Computed values

compound & space group & case & functional & result \\
\hline
Pd$_{8}$NbTi & P4/m & pressure: 4 GPa & r2SCAN & density of states within about 0.2 eV of the Fermi energy 0.827 states/eV per atom \\
Co$_{8}$BC$_{3}$ & C2/m & treated as non-magnetic & HSE06 & calculated bandgap 0.0 eV \\
V$_{2}$TaZrO$_{6}$ & R3 & - & PBEsol+DMFT & calculated bandgap 0.0 eV \\
Lu2Pt2O7 & Fd-3m & - & r2SCAN & formation energy from the elements -2.3 eV per atom \\